Computed values

According to HISS, interstitial H near the interface of SiO2 on Si(111) (9.0 Å into the Si from interface 2, bonded to 2 Si at charge +1, bonded to 1 Si at charge -1) (remark: one site in one model; a metastable level in HSE06; the same calculation in HSE06 missed its lab check) has an E$_t$ − E$_v$ (+1/0), Si of 1.25 eV and an E$_t$ − E$_v$ (0/-1), Si of 0.92 eV.
At the HISS level, near-interface V_O in a HfO$_2$/SiO$_2$/Si(001) heterostructure (0.5 Å into the amorphous SiO2 from interface 2, the first interface of SiO2 with HfO2, at a site bonded to 2 Hf + 1 Si) (remark: one site in one model; a metastable level in HSE06; a nearby site is lower; a lower state of another sort isn't counted; the same calculation in HSE06 missed its lab check) shows an E$_t$ − E$_v$ (+1/0), Si of 0.39 eV.
According to HISS, O vacancy close to the Si(001)/HfO$_2$ interface (d = 6.5 Å into a-HfO$_2$ from interface #1, Si(001) (upper face)/HfO$_2$, site CN = 3 (to Hf)) (remark: one site in one model; a lower structure may be missing; the same calculation in HSE06 missed its lab check) has an E$_t$ − E$_v$ (+2/+1), Si of 1.07 eV.
At the HISS level, interstitial H near the interface of ZrO$_2$/SiO$_2$ on Si(001) (1.0 Å into the Si from interface 1, the upper (001) face of Si against SiO2, bonded to 2 Si at charge +1, bonded to 1 Zr at charge -1) (remark: one site in one model; its depth differs with its charge; the same calculation in HSE06 missed its lab check) shows an E$_t$ − E$_v$ (+1/-1), Si of 0.28 eV.
According to HISS, N vacancy close to the Si(001)/Si$_3$N$_4$ interface (layer: amorphous Si$_3$N$_4$, distance from interface 1: 3.7 Å, bonded atoms: 3 Si) (remark: one site in one model; the same calculation in HSE06 missed its lab check) has an E$_t$ − E$_v$ (+1/0), Si of 0.79 eV and an E$_t$ − E$_v$ (0/-1), Si of 0.99 eV.
At the r2SCAN meta-GGA level, an O vacancy near the interface of Hf0.5Zr0.5O2/SiO2 on Si(001) (1.7 Å into the amorphous SiO2 from interface 3, the second interface of SiO2 with Hf0.5Zr0.5O2, at a site bonded to 2 Si) (remark: one site in one model; one charge is only metastable; not converged with the cell's size; the same calculation in HSE06 missed its lab check) shows an E$_t$ − E$_v$ (+2/0), Si of -0.29 eV.
According to TASK, N vacancy close to the Si(001)/Si$_4$O$_5$N$_2$ interface (layer: amorphous Si$_4$O$_5$N$_2$, distance from interface 1: 4.1 Å, bonded atoms: 3 Si) (remark: one site in one model; a metastable level in HSE06; the defect moves or rebonds away from this site; includes a wider rearrangement of the stack; the same calculation in HSE06 missed its lab check) has an E$_t$ − E$_v$ (+1/0), Si of 0.54 eV.